First-principles data

Ru [P63/mmc], Cu-Cl pair (Cu on Ru's site and Cl off-centre on a vacant Ru site), 96-site supercell
functional: RPBE on rescaled r2SCAN geometries
remark: the same calculation in r2SCAN missed its lab check on indium's pairs in Cu and Ag; may include binding to the vacancy beside Cl
binding energy (of the most stable configuration found, positive if they attract): 0.360 eV